Calculated properties

AuSrS₂ (space group R-3m) / HSE06 / softest optical mode frequency at q = 0 (negative if unstable): 71.30 cm^-1
ZnSb₂Te (space group R3m) / rev-vdW-DF2 / softest optical mode frequency at q = 0 (negative if unstable): 35.14 cm^-1